Calculated properties

| Crystal | Symmetry | Functional | Result |
|---|---|---|---|
| ordered Si₀.₅Ge₀.₅ | P3m1, #156 | DFT-PBEsol | Hill-averaged shear modulus G_H 53.14 GPa; aggregate Young's modulus Y (VRH) 131.0 GPa; elastic stiffness c11 160.5 GPa; elastic stiffness c12 51.22 GPa; elastic stiffness c13 31.33 GPa |
| Sr3Al3Si2TaO14 | P321 | SevenNet-l3i5+D3(BJ) (machine-learned potential) | Hill-averaged shear modulus G_H 51.71 GPa; aggregate Young's modulus Y (VRH) 133.0 GPa; elastic stiffness c11 155.0 GPa; elastic stiffness c12 63.90 GPa; elastic stiffness c13 76.16 GPa; elastic stiffness c33 199.4 GPa |